First-principles data

Calculations on the reaction Ru(EtCp)2 → C14H17Ru* + H* (by C-H scission; Ru(EtCp)2 = bis(ethylcyclopentadienyl)ruthenium) at a full inhibitor layer of pyridine (bound by pyridine → pyridine*; 2.5 per nm²) on bare Ru(0001) (1.57 nm² cell) with r2SCAN+rVV10 (remark: other bonds change too; the inhibitors move aside, over an unknown barrier) yield a r‡(C–H) for the reacting atoms of 1.37 Å, a r‡(H–Ru) for the reacting atoms of 2.65 Å and a r‡(C–Ru) for the reacting atoms of 2.39 Å.